First-principles data

Calculations on Na11CuSi12O12N12 [P1] with r2SCAN+rVV10 yield a cohesive energy of the solid of 5.35 eV atom⁻¹.
Calculations on LaY3Hf2Ta2N10 [Amm2] with r²SCAN yield a cohesive energy of the solid of 6.86 eV atom⁻¹.